Computed values

[r2SCAN meta-GGA] Sc₂Zr₆Ga₃C₄Cl in P-6m2, No. 187: ρ_calc = 5.79 g cm⁻³, energy relative to competing phases = 45 meV atom⁻¹, cohesive energy (E_coh) = 6.13 eV per atom, total DOS at the Fermi energy = 0.33 per eV per atom
[DFT (PBEsol)] NaCaPr₆Ni₁₆In₁₆ in C2/m, No. 12: ρ_calc = 7.77 g cm⁻³, energy relative to competing phases = 56 meV atom⁻¹, total DOS at the Fermi energy = 0.64 per eV per atom
[r2SCAN meta-GGA] FeNi₂Rh₃ in Cmmm, No. 65: ρ_calc = 10.53 g cm⁻³, energy relative to competing phases = 48 meV atom⁻¹, cohesive energy (E_coh) = 5.07 eV per atom, total DOS at the Fermi energy = 1.03 per eV per atom
[r2SCAN meta-GGA] Fe₂MnGe in P4/mmm, No. 123: ρ_calc = 8.10 g cm⁻³, cohesive energy (E_coh) = 4.20 eV per atom, total DOS at the Fermi energy = 0.394 per eV per atom
[r2SCAN meta-GGA] alpha-SnO in P4/nmm, No. 129: ρ_calc = 6.25 g cm⁻³, energy relative to competing phases = 41 meV atom⁻¹, cohesive energy (E_coh) = 4.41 eV per atom; vs experimental value: density = 6.45 g/cm³ (given as specific gravity), cohesive energy = 4.3188 eV per atom (tetragonal, 0 K)
[r2SCAN meta-GGA] Pd3Al in I4/mmm: ρ_calc = 9.87 g cm⁻³, energy relative to competing phases = 41 meV atom⁻¹, cohesive energy (E_coh) = 4.58 eV per atom, total DOS at the Fermi energy = 0.38 per eV per atom
[r2SCAN meta-GGA] HfIr in Cmcm: ρ_calc = 17.26 g cm⁻³, energy relative to competing phases = -149 meV atom⁻¹, cohesive energy (E_coh) = 7.80 eV per atom, total DOS at the Fermi energy = 0.31 per eV per atom
[r2SCAN meta-GGA] Ta₃Ag₂ in C2/m, No. 12: ρ_calc = 14.16 g cm⁻³, cohesive energy (E_coh) = 5.86 eV per atom, total DOS at the Fermi energy = 0.787 per eV per atom
[r2SCAN meta-GGA] LiNb₂O₅ in Cmcm, No. 63: ρ_calc = 4.52 g cm⁻³, energy relative to competing phases = 50 meV atom⁻¹, cohesive energy (E_coh) = 6.33 eV per atom, total DOS at the Fermi energy = 0.14 per eV per atom
[r2SCAN meta-GGA] Mg₂₂SnTe₂₄ in Pmm2, No. 25: ρ_calc = 3.84 g cm⁻³, energy relative to competing phases = 20 meV atom⁻¹, cohesive energy (E_coh) = 3.01 eV per atom
[r2SCAN meta-GGA] RhSb in Pnma: ρ_calc = 9.99 g cm⁻³, energy relative to competing phases = -53 meV atom⁻¹, cohesive energy (E_coh) = 4.49 eV per atom, total DOS at the Fermi energy = 0.37 per eV per atom; vs experimental value: density = 10.27 g/cm³ (X-ray density)
[r2SCAN+rVV10] Cs2MgS3 in P-1, no spin: ρ_calc = 3.34 g cm⁻³, cohesive energy (E_coh) = 3.40 eV per atom
[r2SCAN meta-GGA] Ba₂Nb₂TeO₁₀ in Pbca, No. 61: ρ_calc = 5.49 g cm⁻³, energy relative to competing phases = -34 meV atom⁻¹, cohesive energy (E_coh) = 5.86 eV per atom
[r2SCAN meta-GGA] Zn12ScHfTi4O7N11 in Pc: ρ_calc = 5.52 g cm⁻³, energy relative to competing phases = 56 meV atom⁻¹, cohesive energy (E_coh) = 4.64 eV per atom
[r2SCAN meta-GGA] RbMg6(BF4)F12 in P-1: ρ_calc = 3.22 g cm⁻³, energy relative to competing phases = 37 meV atom⁻¹, cohesive energy (E_coh) = 4.96 eV per atom
[r2SCAN meta-GGA] Ba₂HfNbC₂ON in Pmma, No. 51: ρ_calc = 7.03 g cm⁻³, energy relative to competing phases = 96 meV atom⁻¹, cohesive energy (E_coh) = 6.27 eV per atom, total DOS at the Fermi energy = 0.07 per eV per atom
[r2SCAN+rVV10] CsSc₃Sb₂Te₂ in R-3m, No. 166: ρ_calc = 5.31 g cm⁻³, energy relative to competing phases = 14 meV atom⁻¹, cohesive energy (E_coh) = 4.30 eV per atom, total DOS at the Fermi energy = 0.12 per eV per atom
[r2SCAN meta-GGA] Li₅AlF₈ in P4₃32, No. 212: ρ_calc = 2.67 g cm⁻³, energy relative to competing phases = 4 meV atom⁻¹, cohesive energy (E_coh) = 4.71 eV per atom
[r2SCAN+U] FeAl(PO4)2 in C2: ρ_calc = 2.50 g cm⁻³, energy relative to competing phases = 18 meV atom⁻¹
[r2SCAN meta-GGA] Zr2MoAl3 in P63/mmc: ρ_calc = 5.54 g cm⁻³, energy relative to competing phases = 43 meV atom⁻¹, cohesive energy (E_coh) = 5.09 eV per atom, total DOS at the Fermi energy = 0.42 per eV per atom
[r2SCAN+rVV10] BaHf₂SnSe₂S₄ in Pmn2₁, No. 31: ρ_calc = 6.14 g cm⁻³, energy relative to competing phases = 46 meV atom⁻¹, cohesive energy (E_coh) = 5.32 eV per atom
[r2SCAN+rVV10] Fr₂O in R-3m, No. 166: ρ_calc = 7.40 g cm⁻³, energy relative to competing phases = -179 meV atom⁻¹
[r2SCAN meta-GGA] NaPt₈ in C2/m, No. 12: ρ_calc = 19.10 g cm⁻³, energy relative to competing phases = 44 meV atom⁻¹, cohesive energy (E_coh) = 5.27 eV per atom, total DOS at the Fermi energy = 1.31 per eV per atom
[DFT (PBEsol)] BaNbF7 in Pa-3: ρ_calc = 5.00 g cm⁻³, energy relative to competing phases = -95 meV atom⁻¹